First-principles data

Crystal & Space group & Theory & Result \\
\hline
Sc$_2$AgGa$_2$ & C2/m & r2SCAN & number of electrons in occupied 4p states per Ga atom 2.7; centre of gravity of the occupied Ga 4p states with respect to the Fermi energy -2.37 eV \\
Ca3Ir4Si4 & I-43m & r2SCAN & number of electrons in occupied 5d states per Ir atom 8.3; centre of gravity of the occupied Ir 5d states with respect to the Fermi energy -3.31 eV; number of electrons in occupied 3p states per Si atom 3.1; centre of gravity of the occupied Si 3p states with respect to the Fermi energy -3.68 eV \\
Ba$_2$ZnGa$_4$Si$_3$ & P$\bar{4}$m2 & r2SCAN & number of electrons in occupied 5p states per Ba atom 5.9; centre of gravity of the occupied Ba 5p states with respect to the Fermi energy -13.87 eV; number of electrons in occupied 3d states per Zn atom 10; centre of gravity of the occupied Zn 3d states with respect to the Fermi energy -7.50 eV; number of electrons in occupied 4s states per Ga atom 1.3; centre of gravity of the occupied Ga 4s states with respect to the Fermi energy -6.56 eV \\
SrScPd & P4/nmm & r2SCAN & number of electrons in occupied 3d states per Sc atom 1.8; centre of gravity of the occupied Sc 3d states with respect to the Fermi energy -1.95 eV; number of electrons in occupied 4d states per Pd atom 9.4; centre of gravity of the occupied Pd 4d states with respect to the Fermi energy -3.57 eV \\
Mg$_3$CrPt$_{12}$ & P4/mmm & r2SCAN & number of electrons in occupied 3d states per Cr atom 4.9; centre of gravity of the occupied Cr 3d states with respect to the Fermi energy -2.11 eV; number of electrons in occupied 5d states per Pt atom 9.0; centre of gravity of the occupied Pt 5d states with respect to the Fermi energy -3.42 eV \\
LiMgRhO$_4$ & Imma & r2SCAN & number of electrons in occupied 4d states per Rh atom 6.7; occupied Rh 4d band centre relative to the VBM -3.98 eV; number of electrons in occupied 2p states per O atom 5.0; occupied O 2p band centre relative to the VBM -2.83 eV \\
ZrNi & Pmma & r2SCAN & number of electrons in occupied 4d states per Zr atom 3.2; centre of gravity of the occupied Zr 4d states with respect to the Fermi energy -2.30 eV; number of electrons in occupied 3d states per Ni atom 8.8; centre of gravity of the occupied Ni 3d states with respect to the Fermi energy -2.23 eV \\
Ba6PdPtAu & P-31c & r2SCAN & number of electrons in occupied 5d states per Au atom 9.9; centre of gravity of the occupied Au 5d states with respect to the Fermi energy -4.61 eV \\
AgAuTeS$_3$ & P2$_1$/m & r2SCAN & number of electrons in occupied 4d states per Ag atom 9.8; centre of gravity of the occupied Ag 4d states with respect to the Fermi energy -3.91 eV; number of electrons in occupied 5d states per Au atom 9.2; centre of gravity of the occupied Au 5d states with respect to the Fermi energy -5.18 eV; number of electrons in occupied 5s states per Te atom 1.9; centre of gravity of the occupied Te 5s states with respect to the Fermi energy -11.80 eV \\
LaMgSi & I4/mmm & r2SCAN & number of electrons in occupied 5d states per La atom 2.4; centre of gravity of the occupied La 5d states with respect to the Fermi energy -1.83 eV; number of electrons in occupied 4f states per La atom 0.1; centre of gravity of the occupied La 4f states with respect to the Fermi energy -1.25 eV; number of electrons in occupied 3p states per Si atom 3.4; centre of gravity of the occupied Si 3p states with respect to the Fermi energy -1.84 eV \\
Ba$_6$MgIn$_3$ & P2$_1$/m & r2SCAN & number of electrons in occupied 5p states per Ba atom 6.0; centre of gravity of the occupied Ba 5p states with respect to the Fermi energy -14.33 eV; number of electrons in occupied 5s states per In atom 1.7; centre of gravity of the occupied In 5s states with respect to the Fermi energy -4.89 eV; number of electrons in occupied 5p states per In atom 3.1; centre of gravity of the occupied In 5p states with respect to the Fermi energy -0.86 eV \\
Y4As3Se & I4/mmm & r2SCAN & number of electrons in occupied 4d states per Y atom 2.0; number of electrons in occupied 4s states per As atom 1.5; centre of gravity of the occupied As 4s states with respect to the Fermi energy -11.16 eV; number of electrons in occupied 4p states per As atom 4.0; centre of gravity of the occupied As 4p states with respect to the Fermi energy -3.06 eV; number of electrons in occupied 4p states per Se atom 4.6 \\
La$_3$Ag$_2$Sn & Cmmm & r2SCAN & number of electrons in occupied 5s states per Sn atom 1.4; centre of gravity of the occupied Sn 5s states with respect to the Fermi energy -7.19 eV; number of electrons in occupied 5p states per Sn atom 2.9; centre of gravity of the occupied Sn 5p states with respect to the Fermi energy -1.74 eV \\
Ba2Ni2Sn2N & C2/m & r2SCAN & number of electrons in occupied 5p states per Ba atom 6.0; centre of gravity of the occupied Ba 5p states with respect to the Fermi energy -13.69 eV; number of electrons in occupied 3d states per Ni atom 8.7; centre of gravity of the occupied Ni 3d states with respect to the Fermi energy -2.20 eV; number of electrons in occupied 5s states per Sn atom 1.6; centre of gravity of the occupied Sn 5s states with respect to the Fermi energy -7.37 eV \\
Ag3SiF8 & C222 & r2SCAN & number of electrons in occupied 4d states per Ag atom 9.7; centre of gravity of the occupied Ag 4d states with respect to the Fermi energy -1.85 eV; number of electrons in occupied 3p states per Si atom 0.6; centre of gravity of the occupied Si 3p states with respect to the Fermi energy -6.77 eV; number of electrons in occupied 2p states per F atom 5.6; centre of gravity of the occupied F 2p states with respect to the Fermi energy -4.56 eV \\
AuGe$_3$Te$_4$ & Imm2 & r²SCAN+rVV10 & number of electrons in occupied 5d states per Au atom 9.7; centre of gravity of the occupied Au 5d states with respect to the Fermi energy -4.33 eV; number of electrons in occupied 4s states per Ge atom 1.8; centre of gravity of the occupied Ge 4s states with respect to the Fermi energy -7.76 eV; number of electrons in occupied 4p states per Ge atom 2.3; number of electrons in occupied 5s states per Te atom 1.8 \\
Cs₃ThI₇ & Cm, No. 8 & r²SCAN+rVV10 & number of electrons in occupied 5p states per Cs atom 6.0; occupied Cs 5p band centre relative to the VBM -7.82 eV; number of electrons in occupied 6d states per Th atom 2.2; number of electrons in occupied 5f states per Th atom 0.6; occupied Th 5f band centre relative to the VBM -1.40 eV; number of electrons in occupied 5p states per I atom 5.5 \\
Sc$_4$ZrCo & P4/mmm & r2SCAN & number of electrons in occupied 3d states per Sc atom 1.8; centre of gravity of the occupied Sc 3d states with respect to the Fermi energy -1.22 eV; number of electrons in occupied 4d states per Zr atom 3.3; centre of gravity of the occupied Zr 4d states with respect to the Fermi energy -1.11 eV; number of electrons in occupied 3d states per Co atom 7.9; centre of gravity of the occupied Co 3d states with respect to the Fermi energy -2.10 eV \\
MgZnS$_2$ & P$\bar{4}$m2 & r2SCAN & number of electrons in occupied 3d states per Zn atom 10; occupied Zn 3d band centre relative to the VBM -5.63 eV; number of electrons in occupied 3p states per S atom 5.4; occupied S 3p band centre relative to the VBM -1.85 eV \\
ScCoSb & P$\bar{6}$2m & r2SCAN & number of electrons in occupied 5p states per Sb atom 3.9; centre of gravity of the occupied Sb 5p states with respect to the Fermi energy -3.94 eV \\
Fe$_4$Te$_3$Se & P1 & r²SCAN+rVV10 & number of electrons in occupied 3d states per Fe atom 6.6; occupied Fe 3d band centre relative to the VBM -2.93 eV; number of electrons in occupied 5s states per Te atom 1.9; occupied Te 5s band centre relative to the VBM -11.48 eV; number of electrons in occupied 5p states per Te atom 4.5; occupied Te 5p band centre relative to the VBM -3.06 eV \\
(H$_3$O)Ga(H$_5$O$_2$)F$_5$·2H$_2$O & Pc & r²SCAN+rVV10 & number of electrons in occupied 1s states per H atom 0.4; occupied H 1s band centre relative to the VBM -6.17 eV; number of electrons in occupied 2p states per F atom 5.6; occupied F 2p band centre relative to the VBM -1.92 eV \\
BaGaF$_5$ & C2/c & r2SCAN & number of electrons in occupied 5p states per Ba atom 5.9; occupied Ba 5p band centre relative to the VBM -8.29 eV; number of electrons in occupied 4s states per Ga atom 0.4; occupied Ga 4s band centre relative to the VBM -4.57 eV; number of electrons in occupied 4p states per Ga atom 0.6; occupied Ga 4p band centre relative to the VBM -2.57 eV \\
YCrPaO$_6$ & P312 & r2SCAN & number of electrons in occupied 5f states per Pa atom 1.4; occupied Pa 5f band centre relative to the VBM -2.44 eV; number of electrons in occupied 2p states per O atom 4.7; occupied O 2p band centre relative to the VBM -2.71 eV \\
YMg2Si2 & I4/mmm & r2SCAN & number of electrons in occupied 4d states per Y atom 2.3; centre of gravity of the occupied Y 4d states with respect to the Fermi energy -2.23 eV; number of electrons in occupied 3p states per Si atom 3.6; centre of gravity of the occupied Si 3p states with respect to the Fermi energy -3.12 eV \\
La$_3$As$_2$ & R$\bar{3}$m & r²SCAN+rVV10 & number of electrons in occupied 5d states per La atom 2.0; number of electrons in occupied 4f states per La atom 0.1; centre of gravity of the occupied La 4f states with respect to the Fermi energy -1.73 eV; number of electrons in occupied 4s states per As atom 1.5; centre of gravity of the occupied As 4s states with respect to the Fermi energy -10.27 eV; number of electrons in occupied 4p states per As atom 3.7 \\
MgTa2Rh3Sb3 & Cc & r2SCAN & number of electrons in occupied 5p states per Sb atom 3.7; occupied Sb 5p band centre relative to the VBM -3.56 eV \\
SrNiHfS3 & P21/m & r2SCAN & number of electrons in occupied 3d states per Ni atom 8.9; centre of gravity of the occupied Ni 3d states with respect to the Fermi energy -1.79 eV; number of electrons in occupied 5d states per Hf atom 2.9; number of electrons in occupied 3p states per S atom 4.9; centre of gravity of the occupied S 3p states with respect to the Fermi energy -4.81 eV \\
Ti$_2$VPt & Ama2 & r2SCAN & number of electrons in occupied 3d states per Ti atom 3.0; centre of gravity of the occupied Ti 3d states with respect to the Fermi energy -1.55 eV; number of electrons in occupied 3d states per V atom 3.9; centre of gravity of the occupied V 3d states with respect to the Fermi energy -1.44 eV; number of electrons in occupied 5d states per Pt atom 8.8; centre of gravity of the occupied Pt 5d states with respect to the Fermi energy -4.31 eV \\
NaBC$_6$H$_3$F$_5$ & P2$_1$ & r²SCAN+rVV10 & number of electrons in occupied 2p states per F atom 5.3; occupied F 2p band centre relative to the VBM -6.08 eV \\
La$_2$B$_3$Br & P$\bar{6}$m2 & r2SCAN & number of electrons in occupied 5d states per La atom 2.0; centre of gravity of the occupied La 5d states with respect to the Fermi energy -3.09 eV; number of electrons in occupied 4f states per La atom 0.2; centre of gravity of the occupied La 4f states with respect to the Fermi energy -2.70 eV; number of electrons in occupied 2p states per B atom 2.3; centre of gravity of the occupied B 2p states with respect to the Fermi energy -4.15 eV \\
Hf4NiP & P4/mcc & r2SCAN & number of electrons in occupied 5d states per Hf atom 3.1; centre of gravity of the occupied Hf 5d states with respect to the Fermi energy -1.92 eV; number of electrons in occupied 3d states per Ni atom 8.7; centre of gravity of the occupied Ni 3d states with respect to the Fermi energy -2.55 eV; number of electrons in occupied 3p states per P atom 3.6; centre of gravity of the occupied P 3p states with respect to the Fermi energy -4.60 eV \\